1. LiHfIrSi (F-43m, no. 216): DFT-PBEsol formation energy from the elements -0.8 eV per atom
2. In₂ScAlO₆ (C2/m, no. 12): DFT-PBEsol formation energy from the elements -2.4 eV per atom